With HSE06 on r²SCAN geometries, we obtain for an O atom (bonded to 2 In, 1 Ga and 1 Zn; 3.86 Å from the defect) at interstitial H (charge -1; as H on metal; nearest metals Zn at 1.6 Å, Zn at 1.7 Å, Ga at 2.5 Å, Ga at 2.8 Å and In at 3.5 Å) in amorphous InGaZnO4 (remark: such values missed their lab check; a learned potential made the glass; usually not the lowest form at this charge; includes a lasting rearrangement of the glass) a quadrupole coupling C_Q of ¹⁷O of 1.60 MHz.